[Cu(NH3)6]²⁺(aq), octahedral, S = 1/2; B3LYP-D4/C-PCM with no outer waters; shortest bond length from Cu to ammonia 2.079 Å; longest bond length from Cu to ammonia 2.483 Å